First-principles data

L10 TiGa (space group P4/mmm); r2SCAN+rVV10; density: 6.38 g/cm³; cohesive energy: 4.52 eV/atom; states at Fermi level: 0.604 per eV per atom
Co2LaGeN (space group Cmcm); r2SCAN; formation energy: -0.63 eV/atom